Calculations on the Sc-V-Co compound Sc3VCo4 [R-3m] with SevenNet-0 (machine-learned potential) yield a bulk modulus B_0 of 151 GPa.
Calculations on cubic perovskite SrNbO3 [Pm-3m] (+1.6% biaxial strain in the (111) plane) with r2SCAN yield a N(E) within ~0.2 eV of E_F of 0.246 states/eV per atom, an energy relative to the unstrained structure of 5.425 meV/atom and a mean biaxial stress (tension positive) of 4.289 GPa.